At the RPBE level, the (0001) surface plane of 1T-zirconium(IV) telluride (P-3m1) shows a RPBE ΔE_ads(*H) of 0.94 eV, a RPBE ΔE_ads(*N) of 0.60 eV and a DFT-RPBE ΔΔE_ads(H − N) of 0.341 eV.
At the RPBE level, the (130) surface plane of InTe2 (indium telluride) (Cmcm) (remark: relaxed again to a volume 9% larger than its try's) shows a RPBE ΔE_ads(*H) of 0.43 eV, an OH adsorption energy (RPBE) of 0.69 eV and a ΔE_H* − ΔE_OH* from RPBE of -0.26 eV.
At the RPBE level, the (10-10) surface of Pr2Mn3Cu9As7 (P-6) (slab: large) shows a RPBE ΔE_ads(*H) of -0.51 eV, a RPBE ΔE_ads(*S) of -1.96 eV and a DFT-RPBE ΔΔE_ads(H − S) of 1.45 eV.
At the RPBE level, the (11-20) surface plane of TiVO3 (titanium vanadium oxide) (R3c) shows a RPBE ΔE_ads(*H) of -0.41 eV.
At the RPBE level, the (010) surface plane of Cu2GeTe2S (Imm2) (remark: relaxed again to a volume 9% larger than its try's) shows a RPBE ΔE_ads(*H) of 0.54 eV, an OOH adsorption energy (RPBE) of 4.35 eV and a ΔE_H* − ΔE_OOH* from RPBE of -3.81 eV.
At the RPBE level, Cu7Si2 (copper silicide) (P-3m1) shows a RPBE ΔE_ads(*H) of -0.22 eV, an OH adsorption energy (RPBE) of -0.57 eV and a ΔE_H* − ΔE_OH* from RPBE of 0.34 eV.
According to RPBE, the (11-21) surface plane of Tm-Pt-In compound TmPtIn (P-62m) (slab: large) has a RPBE ΔE_ads(*H) of -0.326 eV.
At the RPBE level, the (101) surface plane of Sc-Co-Sn compound ScCoSn (Pnma) shows a RPBE ΔE_ads(*H) of -0.80 eV, a NH2 adsorption energy (RPBE) of -0.98 eV and a ΔE_H* − ΔE_NH2* from RPBE of 0.19 eV.
According to RPBE, the (0001) surface plane of Er-Mn-Co compound Er3Mn2Co7 (R-3m) has a RPBE ΔE_ads(*H) of -0.54 eV, a RPBE ΔE_ads(*S) of -2.823 eV and a DFT-RPBE ΔΔE_ads(H − S) of 2.29 eV.
At the RPBE level, the (10-10) surface plane of Hf-Ta compound HfTa2 (P6_3/mmc) shows a RPBE ΔE_ads(*H) of -1.014 eV.
According to RPBE, the (111) surface of Pt (Fm-3m) has a RPBE ΔE_ads(*H) of -0.33 eV, a RPBE ΔE_ads(*S) of -1.51 eV and a DFT-RPBE ΔΔE_ads(H − S) of 1.18 eV.
According to RPBE, the (100) surface plane of La-Ni-Cu-Sn compound LaNiCuSn2 (P4/nmm) (slab: large) has a RPBE ΔE_ads(*H) of -0.536 eV.
According to RPBE, the (100) surface plane of ScTiN2 (scandium titanium nitride) (I4_1/amd) (slab: large) has a RPBE ΔE_ads(*H) of 0.46 eV, an OH adsorption energy (RPBE) of -0.705 eV and a ΔE_H* − ΔE_OH* from RPBE of 1.17 eV.
At the RPBE level, the (0001) surface plane of Nb3AlC2 (niobium aluminum carbide) (P6_3/mmc) shows a RPBE ΔE_ads(*H) of -1.11 eV.
At the RPBE level, the (211) surface plane of HfZr2Ge2 (hafnium zirconium germanide) (P4/mbm) shows a RPBE ΔE_ads(*H) of -1.12 eV, an OH adsorption energy (RPBE) of -2.164 eV and a ΔE_H* − ΔE_OH* from RPBE of 1.04 eV.
According to RPBE, the (102) surface plane of GaAl3As4 (gallium aluminum arsenide) (I-42m) has a RPBE ΔE_ads(*H) of 0.78 eV.
At the RPBE level, the (0001) surface plane of Ti-W-Ni compound TiWNi6 (P-6m2) shows a RPBE ΔE_ads(*H) of -0.61 eV.
At the RPBE level, the (0001) surface of Mn3Fe2Si3 (P63/mcm) shows a RPBE ΔE_ads(*H) of -0.619 eV.
At the RPBE level, the (100) surface plane of cubic cobaltosic oxide shows a RPBE ΔE_ads(*H) of -0.93 eV, a RPBE ΔE_ads(*Cl) of -1.00 eV and a DFT-RPBE ΔΔE_ads(H − Cl) of 0.08 eV.
At the RPBE level, the (0001) surface plane of HoFeI (holmium iron iodide) (R-3m) shows a RPBE ΔE_ads(*H) of -0.30 eV, a CO adsorption energy (RPBE) of -0.01 eV and a ΔE_H* − ΔE_CO* from RPBE of -0.29 eV.
At the RPBE level, the (001) surface plane of Ta2Se (tantalum selenide) (P4/nmm) shows a RPBE ΔE_ads(*H) of 0.38 eV, a RPBE ΔE_ads(*N) of 0.54 eV and a DFT-RPBE ΔΔE_ads(H − N) of -0.153 eV.
According to RPBE, the (110) surface plane of Zr3Se (zirconium selenide) (P4_2/n) has a RPBE ΔE_ads(*H) of -0.82 eV.
At the RPBE level, the (201) surface plane of Sm-Cu-Tl compound Sm2Cu2Tl (P4/mbm) shows a RPBE ΔE_ads(*H) of -0.60 eV, an OH adsorption energy (RPBE) of -1.62 eV and a ΔE_H* − ΔE_OH* from RPBE of 1.02 eV.
According to RPBE, the (100) surface plane of rock salt manganese mononitride (Fm-3m) has a RPBE ΔE_ads(*H) of 0.07 eV.